Simulation summary

[BEEF-vdW, on RPBE's structures] MgZnSn (space group P6_3mc), (10-12) face, slab: large: adsorption energy of CO by BEEF-vdW = -0.42 eV
[BEEF-vdW, on RPBE's structures] Sc5ZrN6 (space group C2/m), (111) face: adsorption energy of CO by BEEF-vdW = -1.36 eV
[BEEF-vdW, on RPBE's structures] T2-phase Ta5GeB2, (001) face: adsorption energy of CO by BEEF-vdW = -3.21 eV
[BEEF-vdW, on RPBE's structures] ZrTiNi2 (space group Amm2), (001) face, slab: large: adsorption energy of CO by BEEF-vdW = -1.94 eV